Simulation summary

| Crystal | Symmetry | Theory | Remark | net magnetization [μ_B/atom] |
|---|---|---|---|---|
| Pt4Ni | R-3m | DFT (r2SCAN) | the magnetic order is undecided | 0.00 |
| ZrHf2O6 | P-31m | DFT (r2SCAN) | - | 0.00 |